DFT results

Y4C [P-3m1] by r²SCAN -> saturation magnetic polarisation J_s 0.13 T, spin polarization at E_F 9 %
Ti3ZnAl2 [No. 123] by r²SCAN -> saturation magnetic polarisation J_s 0.23 T, spin polarization at E_F 16 %
K2Pu2Cl7 [Cmmm] by r²SCAN+rVV10 -> saturation magnetic polarisation J_s 0.39 T, spin polarization at E_F 100 %
MnNbS4 [No. 12] by r²SCAN+rVV10 -> saturation magnetic polarisation J_s 0.38 T, spin polarization at E_F 35 %